DFT results

[DFT-PBEsol] monoclinic YSc₂AlN₄ in P2/m, Zr-for-Y substitution, 1/4 substitution: substitutional energy = -1.1 eV
[DFT-PBEsol] cubic Na₂CdPb in F-43m, Ga-for-Cd substitution, 1/8 substitution: substitutional energy = 0.5 eV
[TPSS] C15 CaAl₂, Sn-for-Al substitution, 1/16 substitution (remark: doubtful: it includes the strain energy of another functional's geometry): substitutional energy = -0.3 eV
[DFT-PBE] B2 CoGa, Cu-for-Ga substitution, 1/16 substitution: substitutional energy = 0.5 eV
[PET-OMat-S (machine-learned potential)] orthorhombic TiMo₂TaS₈ in Pmm2, As-for-S substitution (next to 1 Mo and 2 Ti), 1/32 substitution (remark: doubtful: it includes the strain energy of another functional's geometry): substitutional energy = 1.9 eV
[MACE-MPA-0 (machine-learned potential)] trigonal Cd₃ZnSe₃Te in P3m1, Bi-for-Te substitution, 1/4 substitution: substitutional energy = 1.6 eV
[PBEsol+D3] rhombohedral Ga₅AlAs₆ in R3, Si-for-As substitution (site 3 of 4), 1/12 substitution (remark: doubtful: it includes the strain energy of another functional's geometry): substitutional energy = 1.5 eV
[PET-OMat-S (machine-learned potential)] rhombohedral Zr₃CN in R-3, Sc-for-Zr substitution, 1/18 substitution: substitutional energy = 0.3 eV
[PET-OMAD-S (machine-learned potential)] VCoSi in I-4m2, Ta substituting for V, under -1% of biaxial strain in the (001) plane (on the ordered crystal's own axes), 1 in 8: substitutional energy = 0.0 eV
[PET-OMat-S (machine-learned potential)] triclinic GeSi₅ in P-1, P-for-Ge substitution, 1/4 substitution: substitutional energy = 0.1 eV
[DFT-PBEsol] WGeSi in Amm2, Ga substituting for Ge (next to 5 Ge and 5 W), 1 in 8: substitutional energy = -0.2 eV
[DFT (LDA)] hexagonal MoVS₄ in P-6m2, Sc-for-vanadium substitution, 1/4 substitution (remark: doubtful: it includes the strain energy of another functional's geometry): substitutional energy = -0.1 eV
[SevenNet-0+D3(BJ) (machine-learned potential)] NaYC2O6 in C2, B substituting for C, 1 in 6: substitutional energy = -1.0 eV
[DFT-PBE] cubic diamond (carbon), substitutional N impurity, 1/54 substitution: substitutional energy = 4.5 eV
[r²SCAN+SOC] In2PSb in R3m, Sn substituting for Sb, 1 in 7 (remark: doubtful: it includes the strain energy of another functional's geometry): substitutional energy = 0.9 eV
[DFT-PBEsol] trigonal TiMoCN in P3m1, W-for-Mo substitution, 1/9 substitution: substitutional energy = 0.1 eV
[SevenNet-l3i5 (machine-learned potential)] rhombohedral Y₃Sc₂Al₂N₇ in R3m, O-for-N substitution (site 2 of 7), 1/21 substitution: substitutional energy = -2.9 eV
[DFT-PBEsol] trigonal InGa₃Al₂N₆ in P3m1, Mn-for-Al substitution (site 2 of 2), 1/6 substitution: substitutional energy = 3.5 eV
[PBE+D3(BJ)] monoclinic ordered SnS₁.₂₅Se₀.₇₅ in Pm, I-for-Se substitution (site 3 of 3), 1/6 substitution (remark: doubtful): substitutional energy = -0.1 eV
[PET-OMat-S (machine-learned potential)] tetragonal silver oxide (Ag₂O) in P4₂/nnm, Pt-for-Ag substitution, (001)-oriented, in-plane biaxial strain of -0.8%, 1 of 16 sites doped: substitutional energy = 0.8 eV
[DFT-r2SCAN] trigonal Ta₃Nb₃C₂B₄ in P-3m1, P-for-C substitution, 1/6 substitution: substitutional energy = 0.7 eV
[DFT-r2SCAN] rhombohedral scandium aluminate (ScAlO₃) in R32, Ge-for-Al substitution, 1/8 substitution: substitutional energy = 5.9 eV
[PET-OMAD-S+D3(BJ) (machine-learned potential)] trigonal ordered Cd₀.₅Hg₀.₅Te in P3m1, Ga-for-Hg substitution, 1/9 substitution: substitutional energy = -0.3 eV
[DFT-r2SCAN] trigonal HfMoCN in P3m1, Na-for-Hf substitution, 1/9 substitution: substitutional energy = 2.6 eV
[DFT-PBEsol] orthorhombic CoNiSi₄ in Pmmn, Cu-for-Co substitution, 1/4 substitution: substitutional energy = 2.3 eV
[PBE+D3(BJ)] trigonal In₄TeSe₂S in P3m1, N-for-S substitution, 1/4 substitution: substitutional energy = 3.0 eV
[DFT-PBEsol] rhombohedral Sc₂In₂GaN₅ in R3m, C-for-N substitution (next to 3 In and 3 Sc), 1/20 substitution: substitutional energy = 3.6 eV
[DFT (LDA)] ZrGeO4 in F222, F substituting for O (3-fold site), under +1.5% of biaxial strain in the (110) plane (on the ordered crystal's own axes), 1 in 20: substitutional energy = 0.7 eV
[DFT-r2SCAN] α2-trititanium aluminide, In-for-Al substitution, 1/6 substitution: substitutional energy = 0.5 eV
[DFT-PBE] Zn2SSe in P63mc, P substituting for S, 1 in 8: substitutional energy = 2.1 eV
[DFT-PBE] trigonal In₂GaSb₃ in P3m1, Cd-for-In substitution (site 1 of 2), 1/8 substitution (remark: doubtful: the cell isn't fully relaxed): substitutional energy = 0.4 eV
[DFT-PBEsol] monoclinic Cu₃Se₂ in Cm, Zn-for-Cu substitution (7-fold site), 1/18 substitution: substitutional energy = -0.5 eV